DFT results

Crystal & Case & Theory & Remark & Al-N distance in the transition state (breaking bond) [Å] & Magnitude of the transition state's imaginary frequency (rigid slab) [cm-1] & Net Bader charge on the adsorbate in the transition state [e] & Zero-point correction to the forward barrier [eV] \\
\hline
the reaction Al(CH3CH(CH2)CH3)(iPr-amd)* → Al(CH3CH(CH2)CH3)* + iPr-amd* on Al/Cu-terminated θ-CuAl2(101) & iPr-amd: N,N'-diisopropylacetamidinate & rev-vdW-DF2 & the barrier may be too low, as DFT didn't follow the whole path & 2.90 & 51 & -0.31 & -0.02 \\